Calculated properties

- ligand substitution in aqueous medium ([TaO(OH)3(H2O)2] + C5H2F6O2 ⇄ [Ta(C5HF6O2)(OH)4] + 2 H2O), ligand, in any protonation state: hexafluoroacetylacetonate: PBE0-D3(BJ)/SMD//B3LYP-D4 with 12 explicit outer waters (remark: not checked against measurements, and ωB97M-V/SMD's mean absolute error on binding constants is 1.8 log units) log K at 25 °C 9.3
- H⁺-consuming complexation of aqueous [Hf(SO4)(OH)2(H2O)3] by HSO4⁻ yielding [Hf(SO4)2(H2O)4] and H2O, ligand, in any protonation state: sulfate: PBE0-D3(BJ)/SMD//B3LYP-D4 with no outer waters and a literature proton hydration energy (remark: not checked against measurements, and ωB97M-V/SMD's mean absolute error on binding constants is 8.1 log units) log K at 25 °C 6.2
- ligand exchange between [TaO(OH)4(H2O)]⁻ and HF yielding [TaF(OH)5]⁻ and H2O in aqueous solution: DLPNO-CCSD(T)/CBS//B3LYP-D4 plus ωB97M-V/SMD solvation with no outer waters (remark: not checked against measurements, and ωB97M-V/SMD's mean absolute error on binding constants is 8.1 log units) log K at 25 °C 8.1
- ligand substitution in aqueous medium ([Ti(OH)4(H2O)2] + C3H4O4 ⇄ [TiO(C3H2O4)(H2O)3] + 2 H2O), ligand, in any protonation state: malonate: r²SCAN-D4/SMD//B3LYP-D4 with no outer waters (remark: not checked against measurements, and ωB97M-V/SMD's mean absolute error on binding constants is 8.1 log units) log K at 25 °C 7.0
- the aqueous equilibrium [Ge(OH)4] + HF ⇌ [GeF(OH)3(H2O)]: ωB97M-V/C-PCM//B3LYP-D4 with no outer waters (remark: not checked against measurements, and ωB97M-V/SMD's mean absolute error on binding constants is 8.1 log units) log K at 25 °C 3.0
- aqueous equilibrium [TeO(OH)5]⁻ + C6H6O2 ⇌ [TeO(C6H4O2)(OH)3]⁻ + 2 H2O, ligand, in any protonation state: catecholate: ωB97M-V/C-PCM//B3LYP-D4 with no outer waters (remark: not checked against measurements, and ωB97M-V/SMD's mean absolute error on binding constants is 8.1 log units) log K at 25 °C 6.0
- H⁺-consuming complexation of aqueous [NbO(OH)3(H2O)2] by HSO4⁻ yielding [Nb(SO4)(OH)3(H2O)2] and H2O, ligand, in any protonation state: sulfate: LC-ωPBE-D3(BJ)/SMD//B3LYP-D4 with no outer waters and a literature proton hydration energy (remark: not checked against measurements, and ωB97M-V/SMD's mean absolute error on binding constants is 8.1 log units) log K at 25 °C 4.3
- aqueous-phase ligand exchange between [MoO2(C3H3O4)(OH)(H2O)] and C3H4O4 yielding [MoO2(C3H3O4)2(H2O)] + H2O, ligand, in any protonation state: malonate: PBE0-D3(BJ)/SMD//B3LYP-D4 with no outer waters (remark: not checked against measurements, and ωB97M-V/SMD's mean absolute error on binding constants is 8.1 log units) log K at 25 °C -1.4